Simulation summary

Compound & System & Method & Remark & Result \\
\hline
amorphous Al$_{2}$O$_{3}$ with 7.2×10¹⁴ OH/cm² & reaction O-H* + Hf(NMe2)4 → O-Hf(NMe2)3* + HNMe2 (Hf(NMe2)4 = tetrakis(dimethylamido)hafnium) at a full inhibitor layer of butylphosphonic acid (bound by BuPO3H2 + OH* → PC4H10O3* + H2O; 5.4 per nm²), less one molecule per cell,, 1.11 nm² cell & r2SCAN+rVV10 & not checked against measurements; from a constrained structure, not a true saddle; one patch of a glass that a learned potential made; the reference layer relaxed to a lower form; the slab has a lower form & transition-state energy (relative to the separated reactants) 4.71 eV; activation barrier (from the adsorbed state) 5.62 eV \\
amorphous In-Ga-Zn oxide (In:Ga:Zn = 2:1:1) & O atom (bonded to 1 In, 1 Ga and 1 Zn; 3.45 Å from the defect) at interstitial H (charge -1; as H on metal; nearest metals Ga at 1.9 Å, In at 2.0 Å, Zn at 2.5 Å, In at 3.0 Å and In at 3.1 Å) & DFT (r2SCAN) & not checked against measurements; a learned potential made the glass; usually not the lowest form at this charge; without the cell's charged background, about 0.2 eV higher per unit of positive charge; with the core hole its sign may differ & initial-state O 1s binding-energy shift (relative to its element's mean in the defect-free film) -0.37 eV; initial-state O 1s binding-energy shift (relative to the same atom without the defect) -0.15 eV \\